DFT results

[optB88-vdW] thenardite-type Cd2SiO4: G (polycrystalline average) = 41.1 GPa, polycrystalline elastic modulus E = 111 GPa, Poisson's ratio of a randomly oriented polycrystal = 0.346, C11 = 181 GPa, C12 = 65.1 GPa, C13 = 128 GPa
[LAK] orthorhombic LaGaO3 [Pnma]: G (polycrystalline average) = 88.5 GPa, polycrystalline elastic modulus E = 227 GPa, Poisson's ratio of a randomly oriented polycrystal = 0.280, C11 = 274 GPa, C12 = 108 GPa, C13 = 106 GPa